First-principles data

Calculations on hexagonal Ge₂Sr (P6₃mc) with DFT-r2SCAN yield a fraction of incident sunlight absorbed by an opaque specimen of 57 %, a fraction of daylight transmitted by a 10-nm-thick film of 25 %, a spectral width of the hyperbolic regime of 0.00 eV and a mean imaginary part of the interband dielectric function from 800 to 2500 nm of 3.8.